| Crystal | System | Theory | Remark | Result |
|---|---|---|---|---|
| CH<sub>4</sub> on amorphous Ta<sub>2</sub>O<sub>5</sub> with 4.7 OH/nm² | non-dissociative adsorption, θ = 0.79 nm⁻² | r2SCAN+rVV10 | one small patch, and a learned potential made the glass; the surface is metastable, as it has a lower form | deformation energy of the surface 0.00 eV; deformation energy of the adsorbate 0.00 eV; interaction energy of the deformed adsorbate and surface -0.26 eV; nonlocal dispersion term of the adsorption energy -0.14 eV; zero-point energy change on adsorption 0.04 eV; highest harmonic wavenumber of the adsorbate 3136 cm-1 |
| non-crystalline In–Ga–Zn oxide with [In]:[Ga]:[Zn] = 1:4:1 | O atom (bonded to 2 Ga and 1 Zn; 2.91 Å from the defect) at an O vacancy holding two H (charge 0; as two H on metals; the missing O was bonded to 3 Ga; nearest metals Ga at 2.1 Å, Ga at 2.3 Å, Ga at 2.9 Å, Zn at 3.0 Å and Ga at 3.2 Å) | r2SCAN meta-GGA | not checked against measurements; a learned potential made the glass; includes a lasting rearrangement of the glass; with the core hole its sign may differ | initial-state O 1s binding-energy shift (relative to its element's mean in the defect-free film) 0.20 eV; initial-state O 1s binding-energy shift (relative to the same atom without the defect) -0.12 eV |